Within PBEsol on HSE06 geometries, a nitrogen vacancy defect (VN) in wurtzite gallium nitride (charge +2, spin 1/2, about C3v symmetry, nucleus: Ga with 4 N at 1.93 to 2.00 Å, 5.3 Å from the atom with the most spin, mean of 3 alike) (remark: this charge is never the stable one) is found to have a ⁶⁹Ga nuclear quadrupole coupling eQV_zz/h of 16.7 MHz and a Voronoi spin population of the atom of 0.004 electrons. The vacancy–nitrogen complex (VGa–NO) in beta-gallium oxide (C2/m) (charge +3, spin 1/2, on the Ga site with 4 O at a mean 1.84 Å and the O site with 3 Ga at a mean 1.91 Å, about Cs symmetry, nucleus: Ga with 5 O at 1.89 to 2.03 Å, 3.27 Å from the atom with the most spin, mean of 2 alike) was studied in r2SCAN on HSE06 geometries, where its ⁶⁹Ga nuclear quadrupole coupling eQV_zz/h equals 18.4 MHz and its Voronoi spin population of the atom equals 0.003 electrons. Within PBEsol on HSE06 geometries, Al on Zn's site next to a vacancy of Zn in InGaZnO4 (P2/m) (Ga and Zn ordered in rows, charge 0, spin 1/2, about C1 symmetry, nucleus: Ga with 4 O at 1.87 to 1.88 Å, 2.36 Å from the atom with the most spin) (remark: this charge is never the stable one) is found to have a ⁶⁹Ga nuclear quadrupole coupling eQV_zz/h of -9.27 MHz and a Voronoi spin population of the atom of -0.004 electrons.